{"formula": "ScHfZnGa3Al10", "sg": "P4mm", "xc": "PBEsol", "magnetic moment [μB per atom]": 0.00}
{"formula": "YScTe2", "sg": "Pmma", "xc": "r²SCAN", "magnetic moment [μB per atom]": 0.00}
{"formula": "RaPbO3", "sg": "Pm-3m", "xc": "r²SCAN", "magnetic moment [μB per atom]": 0.00}
{"formula": "FrPaO3", "sg": "Pm-3m", "xc": "r²SCAN", "magnetic moment [μB per atom]": 0.00}
{"formula": "Al3BC", "sg": "P3m1", "xc": "r²SCAN", "magnetic moment [μB per atom]": 0.00}
{"formula": "La2Ti4O11", "sg": "P63/m", "xc": "r²SCAN", "magnetic moment [μB per atom]": 0.00}
{"formula": "Cu2PdO2", "sg": "P2/m", "xc": "r2SCAN+U", "magnetic moment [μB per atom]": 0.00}
{"formula": "K2FeGeO4", "sg": "C2221", "xc": "r2SCAN+U", "magnetic moment [μB per atom]": 0.00}
{"formula": "Ti2VC3", "sg": "P63/mmc", "xc": "PBEsol", "magnetic moment [μB per atom]": 0.00}
{"formula": "Mn13Co10B6", "sg": "Fm-3m", "xc": "r²SCAN", "remark": "the magnetic order is undecided", "magnetic moment [μB per atom]": 0.31}
{"formula": "TiRu2Te", "sg": "Fm-3m", "xc": "r²SCAN", "magnetic moment [μB per atom]": 0.46}
{"formula": "mercuric chloride", "sg": "P42/mnm", "xc": "r²SCAN", "magnetic moment [μB per atom]": 0.00}
{"formula": "monoclinic gallium(III) sulfide", "xc": "r²SCAN", "magnetic moment [μB per atom]": 0.00}
{"formula": "Ge3SiS8", "sg": "P1", "xc": "optB86b-vdW", "magnetic moment [μB per atom]": 0.00}
{"formula": "AgCdTiNbO6", "sg": "R3", "xc": "HSE06", "magnetic moment [μB per atom]": 0.00}
{"formula": "AlTiTaO6", "sg": "P42nm", "xc": "BEEF-vdW", "magnetic moment [μB per atom]": 0.00}
{"formula": "Co3BeSi4", "sg": "P4/mmm", "xc": "PBEsol", "remark": "the magnetic order is undecided", "magnetic moment [μB per atom]": 0.02}
{"formula": "Mo2Tc5Ge2", "sg": "I4/mmm", "xc": "r²SCAN", "magnetic moment [μB per atom]": 0.00}
{"formula": "tungsten(III) chloride", "sg": "P63/mcm", "xc": "r2SCAN+U+rVV10", "magnetic moment [μB per atom]": 0.00}
{"formula": "HgGe5Si2SbAs", "sg": "Imm2", "xc": "r2SCANh", "magnetic moment [μB per atom]": 0.00}
{"formula": "tantalum oxytribromide", "sg": "P21/m", "xc": "PBEsol", "magnetic moment [μB per atom]": 0.00}
{"formula": "AgCuIn2S4", "sg": "P21", "xc": "r²SCAN", "magnetic moment [μB per atom]": 0.00}
{"formula": "Pd2PtZnAl2", "sg": "Pmc21", "xc": "r²SCAN", "magnetic moment [μB per atom]": 0.00}
{"formula": "Zn4GaSbTe4", "sg": "R3m", "xc": "HSE06+D3", "magnetic moment [μB per atom]": 0.00}
{"formula": "PdBe2", "sg": "R-3m", "xc": "r²SCAN", "magnetic moment [μB per atom]": 0.00}
{"formula": "BiCuTe2", "sg": "P-3m1", "xc": "HSE06", "magnetic moment [μB per atom]": 0.00}
{"formula": "Po2Te", "sg": "P-3m1", "xc": "rev-vdW-DF2", "magnetic moment [μB per atom]": 0.00}
{"formula": "La6Mg23Si", "sg": "Fm-3m", "xc": "r²SCAN", "magnetic moment [μB per atom]": 0.00}
{"formula": "Sr3NiO4", "sg": "Cmcm", "xc": "r2SCAN+rVV10", "magnetic moment [μB per atom]": 0.00}
{"formula": "ThOs4As9P3", "sg": "R3", "xc": "r²SCAN", "magnetic moment [μB per atom]": 0.00}
{"formula": "beta-tungsten", "xc": "r²SCAN", "magnetic moment [μB per atom]": 0.00}
{"formula": "AgGe2SbTe4", "sg": "R3m", "xc": "r2SCAN+rVV10", "magnetic moment [μB per atom]": 0.00}